Computed values

- KCN (Cc): LDA volume 21 Å3/atom
- Cu2GeCl6 (R-3): r2SCAN+D3(BJ) frequency of the lowest Γ-point optical mode (negative values denote imaginary frequencies) 50.99 cm^-1